| formula | case | method | remark | theoretical average energy of the Te p in-gap band measured from the valence-band maximum [eV] | theoretical minimum energy of the Te p in-gap band above the VBM [eV] | theoretical top of the tellurium p in-gap level with respect to the valence-band top [eV] | occupancy of the Te p level in the band gap [%] | Te-atom weight of the Te p gap level [%] |
|---|---|---|---|---|---|---|---|---|
| Te-substituted diamond (Fd-3m, Te/(Te+C) = 1.56%, Te content 2.8×10²¹ cm⁻³) | ordered neutral dopants, r2SCAN lattice parameters of the pristine host, site symmetry 3m, spin-orbit coupling neglected | r2SCAN | not checked against measurements; another form is close in energy, and other methods may prefer it | 3.65 | 3.19 | 3.87 | 100 | 35 |